First-principles data

LAK on r2SCAN geometries run on non-crystalline In–Ga–Zn oxide with [In]:[Ga]:[Zn] = 1:1:2, O atom (bonded to 1 Ga and 2 Zn; 3.91 Å from the defect) at an O vacancy (charge 0; the missing O was bonded to 1 In, 1 Ga and 2 Zn; nearest metals In at 1.5 Å, Zn at 2.2 Å, Zn at 2.3 Å, Ga at 2.7 Å and Zn at 3.5 Å) (remark: such values missed their lab check; a learned potential made the glass) finished: quadrupole coupling C_Q of ¹⁷O = 4.49 MHz
r2SCAN on r2SCAN+rVV10 geometries run on α-cristobalite SiO2(101) with 4.9 single silanols per nm², intact adsorbed Al(OiPr)3, coverage 0.61 per nm² finished: shift of the vacuum level by the adsorbate (relative to the adsorbate-free surface) = -0.18 eV
ωB97M-V//ωB97X-D3(BJ) run on gas-phase dissociation BCl2(SMe)⁻ → BCl(SMe)⁻ + Cl (remark: not checked against measurements) finished: dissociation energy at 0 K = 4.07 eV
PBEsol (partly with r2SCAN force constants) + T-matrix and Boltzmann transport run on zinc-blende GaP (space group F-43m), F on P's site, neutral, F relaxed off the site, like an interstitial beside a vacancy, 1e20 defects/cm³ (remark: the same calculation in r2SCAN missed its lab check; rough, as an atom is too loosely held to be harmonic) finished: mean phonon-defect scattering rate from the force-constant change alone (0.5 THz) = 0.056 ns⁻¹, mean phonon-defect scattering rate from the force-constant change alone (1 THz) = 1.2 ns⁻¹, mean phonon-defect scattering rate from the force-constant change alone (1.5 THz) = 13 ns⁻¹, mean phonon-defect scattering rate from the force-constant change alone (2 THz) = 110 ns⁻¹, mean phonon-defect scattering rate from the force-constant change alone (3 THz) = 73 ns⁻¹
r2SCAN on r2SCAN+rVV10 geometries run on paired Sc_Ga substituents at the 180° DW on (21-30) in wz-GaN, IDB* inversion domain boundary, kinks every 2½ unit cells, wall step by motion of these kinks, defect charge 0, positions (0.333, 0.667, 0) and (-0.333, 0.333, -0.5) in units of the nonpolar parent's lattice vectors, 1 defect per 87 Å² of wall (remark: not checked against measurements) finished: highest overall climb for the wall to pass the defect (easier direction) = 1.389 eV, highest overall climb for the wall to pass the defect (harder direction) = 1.393 eV, barrier for the same area of wall without the defect = 1.135 eV
HSE06 on r2SCAN geometries run on hexagonal gallium mononitride (GaN) (space group P6_3mc), Li_i at the I1 fault lying in the (0001) plane, defect charge of +1 (remark: not checked against measurements) finished: segregation energy (on the lowest site in the fault, negative if bound, from the side of the polar fault on which the guest's energy is lower) = -0.284 eV
r2SCAN+rVV10 run on bare TiN(100), reaction HfCl4 → HfCl3* + Cl* at a full inhibitor layer of trimethoxy(propyl)silane (bound by Si(nPr)(OMe)3 → SiC5H13O2* + CH3O*; 1.7 per nm²), 1.78 nm² cell (remark: not checked against measurements) finished: reaction energy (from the separated reactants to the adsorbed products) = -2.74 eV
r2SCAN run on O2 molecule at an interstitial site in amorphous InGaZnO with an In:Ga:Zn ratio of 1:3:6, at the edge of a void, where it stays an S = 1 O2 molecule at net charge 0, neither O attached to a metal atom (remark: a learned potential made the glass; not checked against measurements, and a related check on crystals missed; one site in one model) finished: effective correlation energy U = -0.22 eV
r2SCAN run on diamond cubic elemental silicon, N-O pair (N_i–O_i), charge -1, Cs symmetry, local vibrational mode: the 3rd highest of 5, mainly a stretch of Si-N finished: isotope shift of the harmonic wavenumber (¹⁵N in place of ¹⁴N at the defect's N) = -20.1 cm-1, isotope shift of the harmonic wavenumber (³⁰Si in place of ²⁸Si at a Si 1.75 Å from the defect's N) = -4.6 cm-1
HSE06 on r2SCAN+rVV10 geometries run on calcium-doped HfO2, antipolar orthorhombic phase (Pbca), 3.12% of cation sites doped, 1.56% of oxygen sites vacant as compensation, coherent with the (111) plane of the polar phase at +2% biaxial strain, in its own most stable orientation, one SQS supercell (Hf31CaO63) (remark: not checked against measurements) finished: energy relative to the polar Pca21 film = -4.0 meV per formula unit
LAK ΔSCF on r2SCAN geometries run on amorphous phase of InGaZnO4 (3 K/ps quench), O atom (neighbours Ga at 1.83 Å (which has 4 O), In at 2.05 Å (5 O), In at 2.23 Å (6 O)), melt-quench model no. 5, without defects (remark: not checked against measurements; a learned potential made the glass) finished: core-level O 1s binding-energy shift (relative to its element's mean in the defect-free film) = -0.33 eV
r2SCAN+rVV10 run on clean molybdenum (110) surface, reaction MoO2Cl2 → MoOCl2* + O* at a full inhibitor layer of butylamine (bound by BuNH2 → C4H10N* + ½ H2; 5.9 per nm²), less one molecule per cell,, in-plane cell area 1.54 nm² finished: reacting Mo-O distance at the transition state (shorter of two) = 2.10 Å, reacting Mo-O distance at the transition state (longer of two) = 2.70 Å